DFT results

At the PBEsol on HSE06 geometries level, an O vacancy (charge +2; 2.0 Å into the amorphous SiO2 from the interface at the Si face (0001) of 4H-SiC; nearest its centre are O at 1.6 Å, Si at 1.9 Å and C at 2.2 Å) in a stack of nitrided SiO₂ film on the polar 4H-SiC surfaces (remark: atoms' shifts narrowly missed their lab check; one small model of the interface; atoms move off their sites) shows a defect-induced initial-state C 1s CLS of a single atom at 3.4 Å from the centre of the defect of 0.73 eV, a defect-induced Si 2p XPS binding energy shift in the initial-state approximation for the one atom of the lower-valued of 2 types located 3.6 Å from the center of the defect of 0.52 eV, an initial-state Si 2p BE shift due to the defect for the atom with the higher of 2 distinct values 3.6 Å from its center of 0.87 eV and a defect-induced initial-state C 1s CLS of a single atom at 3.8 Å from the centre of the defect of 1.10 eV.